We ran PBEsol on diffusion of Co along the (11-21)[1-100] symmetric tilt GB in hcp Ru (remark: the same calculation in r2SCAN missed its lab check) and found that its substitutional cobalt energy relative to the most stable cobalt state there is 0.00 eV and its energy of the Co–vacancy pair on the Ru lattice sites above the Co ground-state configuration there is 2.05 eV.